First-principles data

Q: What does r2SCAN with spin–orbit coupling give for FrBi(SeO4)2 [R-3]?
A: The SOC-induced valence-band spin splitting is 0.00 meV, the VB spin-splitting coefficient α is 0.00 eV Å, the SOC-induced conduction-band spin splitting is 0.00 meV and the SOC-induced spin-splitting parameter α (conduction band) is 0.00 eV Å.

Q: What does r2SCAN with spin–orbit coupling give for cesium rubidium silver chloride (Cs2Rb3AgCl6) [C2/m]?
A: The SOC-induced valence-band spin splitting is 0.00 meV, the VB spin-splitting coefficient α is 0.00 eV Å, the SOC-induced conduction-band spin splitting is 0.00 meV and the SOC-induced spin-splitting parameter α (conduction band) is 0.00 eV Å.

Q: What does r2SCAN with spin–orbit coupling give for Rb4SrCd3F12 [Im-3m]?
A: The SOC-induced valence-band spin splitting is 0.00 meV, the VB spin-splitting coefficient α is 0.00 eV Å, the SOC-induced conduction-band spin splitting is 0.00 meV and the SOC-induced spin-splitting parameter α (conduction band) is 0.00 eV Å.

Q: What does r2SCAN with spin–orbit coupling give for rubidium copper gold oxide (Rb2CuAuO4) [Amm2]?
A: The SOC-induced valence-band spin splitting is 1 meV and the SOC-induced conduction-band spin splitting is 0.00 meV.

Q: What does r2SCAN with spin–orbit coupling give for K2PbAs2O7 [R32]?
A: The SOC-induced valence-band spin splitting is 0.00 meV, the SOC-induced conduction-band spin splitting is 22 meV and the SOC-induced spin-splitting parameter α (conduction band) is 0.36 eV Å.

Task: estimate the r2SCAN with spin–orbit coupling result for C6H5IO [P2_1/c].
Answer: SOC-induced valence-band spin splitting 0.00 meV, VB spin-splitting coefficient α 0.00 eV Å, SOC-induced conduction-band spin splitting 0.00 meV and SOC-induced spin-splitting parameter α (conduction band) 0.00 eV Å

Task: estimate the r2SCAN with spin–orbit coupling result for cesium magnesium palladium fluoride (CsMgPdF5) [Imma].
Answer: SOC-induced valence-band spin splitting 0.00 meV, VB spin-splitting coefficient α 0.00 eV Å, SOC-induced conduction-band spin splitting 0.00 meV and SOC-induced spin-splitting parameter α (conduction band) 0.00 eV Å

Q: What does r2SCAN with spin–orbit coupling give for Rb2CeSc2Se6 [C2/m]?
A: The SOC-induced valence-band spin splitting is 0.00 meV, the VB spin-splitting coefficient α is 0.00 eV Å, the SOC-induced conduction-band spin splitting is 0.00 meV and the SOC-induced spin-splitting parameter α (conduction band) is 0.00 eV Å.

Q: What does r2SCAN with spin–orbit coupling give for C3H3CsN2O3S [P21/c]?
A: The SOC-induced valence-band spin splitting is 0.00 meV, the VB spin-splitting coefficient α is 0.00 eV Å, the SOC-induced conduction-band spin splitting is 0.00 meV and the SOC-induced spin-splitting parameter α (conduction band) is 0.00 eV Å.

Task: estimate the r2SCAN with spin–orbit coupling result for cesium zirconium molybdenum oxide (Cs2ZrMo3O12) [C2/c].
Answer: SOC-induced valence-band spin splitting 0.00 meV, VB spin-splitting coefficient α 0.00 eV Å, SOC-induced conduction-band spin splitting 0.00 meV and SOC-induced spin-splitting parameter α (conduction band) 0.00 eV Å

Task: estimate the r2SCAN with spin–orbit coupling result for Bi2TeS2 [R3m].
Answer: SOC-induced valence-band spin splitting 93 meV, VB spin-splitting coefficient α 1.6 eV Å, SOC-induced conduction-band spin splitting 220 meV and SOC-induced spin-splitting parameter α (conduction band) 3.3 eV Å

Q: What does r2SCAN with spin–orbit coupling give for C7H7N5O2S [P-1]?
A: The SOC-induced valence-band spin splitting is 0.00 meV, the VB spin-splitting coefficient α is 0.00 eV Å, the SOC-induced conduction-band spin splitting is 0.00 meV and the SOC-induced spin-splitting parameter α (conduction band) is 0.00 eV Å.